DFT results

4L GaSe (AbbA/CaaC/AccA/CaaC), sites lettered from the bottom, anions in capitals / r²SCAN+rVV10 (remark: not checked against measurements) / per-interface interlayer cohesive energy 15.03 meV/Å² / electrostatic potential difference (vacuum above minus vacuum below) 16.5 mV / out-of-plane dipole moment per unit area P_2D (positive upward) 0.146 pC/m